Calculated properties

SrCa2SnO (P4/mmm) was studied in MACE-MPA-0 (machine-learned potential), where its volume equals 24.5 Å³/atom. tetragonal Al2Co3W (P4/mmm, no. 123) (-1.5% biaxial strain in the (001) plane) was studied in r²SCAN, where its strain normal to the (001) plane equals 1.347 %. Within LDA, trigonal AlB2P2Sb (P3m1, no. 156) is found to have a mean electron mass of 0.34 m_e. tetragonal RuPdSrGe2 (I-4m2, no. 119) was studied in r2SCAN+rVV10, where its density of states within about 0.2 eV of the Fermi level equals 0.312 states/eV per atom. rhombohedral Zr6CN5 (R32, no. 155) was studied in HSE06, where its volume equals 12.4 Å³/atom. CuSnBi (P63mc) was studied in optB88-vdW, where its energy of formation equals 0.17 eV/atom. Within SevenNet-l3i5 (machine-learned potential), monoclinic Zn2OS (Cm, no. 8) is found to have an energy of formation of -1.04 eV/atom. Within vdW-DF3-opt2, AlB2-type NbB2 (P6/mmm) is found to have a density of states within about 0.2 eV of the Fermi level of 0.347 states/eV per atom and a mean Fermi velocity of 8.116 10⁵ m/s. Within r2SCAN-L, L12 Pt3Ni (Pm-3m, no. 221) (remark: doubtful) is found to have a net moment of 0.37 μB/atom. Within PBEsol, monoclinic Ba2OBrI (C2/m, no. 12) (on the lattice of Sr2OBrI) is found to have a static permittivity of 7.1. NiZrO3 (R-3) was studied in r²SCAN, where its volume equals 11.4 Å³/atom. Heusler MnCo2Si (Fm-3m) (+1% biaxial strain in the (001) plane, other dimensions held) was studied in HSE06 (remark: without LO-TO splitting), where its top optical phonon equals 305 cm-1. Within PBEsol, rhombohedral ordered Hg0.25Zn0.75Se0.75Te0.25 (R3m, no. 160) is found to have an elastic constant C44 of 19.91 GPa, a Poisson's ratio (Hill average) of 0.324, a longitudinal speed of sound in a polycrystal of 3.711 km/s, a transverse speed of sound in a polycrystal of 1.894 km/s and an elastic Debye temperature of 215.4 K. Within PET-OMAD-S (machine-learned potential), rhombohedral CuBaSi2 (R-3m, no. 166) is found to have a shear modulus (Hill average) of 34.71 GPa, a Young's modulus (Hill average) of 88.02 GPa, an elastic constant C11 of 107.3 GPa, an elastic constant C12 of 60.29 GPa, an elastic constant C13 of 30.96 GPa and an elastic constant C33 of 111.8 GPa. Within MACE-MPA-0 (machine-learned potential), tetragonal Zn2Pd3Nb (P4/mmm, no. 123) (remark: without LO-TO splitting) is found to have a top optical phonon of 189 cm-1. trigonal ZnBeTe2 (P3m1, no. 156) (-1.5% biaxial strain in the (0001) plane) was studied in PET-OMat-S (machine-learned potential), where its energy relative to the unstrained cell equals 4.114 meV/atom and its mean in-plane stress, positive in tension equals -1.710 GPa.